Crystal & System & Functional & Remark & log10 of the Mo(110)/SiOCH uptake rate ratio at 250 °C \\
\hline
bare Mo(110) versus methylated amorphous SiO2 (a model of SiOCH), with 2.8 Si-CH3 and 1.4 OH per nm² & initial uptake of MoCl5 after the inhibitor butylphosphonic acid (100 Pa; a full layer wherever it stays), precursor at 10 Pa & transition-state theory on rev-vdW-DF2//r2SCAN+rVV10 (no better than guessing on published processes) & this method missed its lab check on sticking probabilities; first steps on ideal surfaces, not a film's selectivity; one patch of a glass that a learned potential made; the slab may have a lower form; this approach missed its lab check on selectivity & -40.5 \\